Calculated properties

r2SCAN+rVV10 gives Mo(CO)6 adsorbed on a-HfO2 surface covered with fluorine at 6.7 atoms/nm² (in-plane cell area 1.19 nm²) (remark: includes a rearrangement of the surface; one patch of a glass that a learned potential made; the slab has a lower form) a d(O_ads–Hf_surf), shortest of 2.38 Å and an adsorbate net charge from Bader analysis of 0.05 e.